DFT results

| crystal | case | theory | remark | result |
|---|---|---|---|---|
| bare bixbyite In2O3(111) | surface In atom (bonded to 5 O, and to Cl of the adsorbate; 0.9 Å below the adsorbate-free surface's top heavy atom; one of 2 alike) beside reacted BCl3 (split into BCl2 (on O) and Cl (on In)), coverage 0.56 per nm² | HSE06 ΔSCF on r2SCAN+rVV10 geometries | its lab check passed, but had no case like this; its calibration, in a metal, may not carry over; other products may be lower | EB(In 3d5/2) (adsorbate-free surface E_vac = 0, calibrated to one experimental line) 449.67 eV |
| clean TiN(100) surface | In atom (in C2H6In; bonded to 2 C, and to N and Ti of the surface) of the adsorbed product of the step InMe3 → InMe2* + Me*, coverage 0.86 per nm² | RPBE ΔSCF on r2SCAN+rVV10 geometries | its lab check passed, but had no case like this; its calibration, in a metal, may not carry over; the product may have lower forms | In 3d5/2 core-level binding energy (CLBE, Fermi-level reference, aligned to one measured peak) 443.67 eV |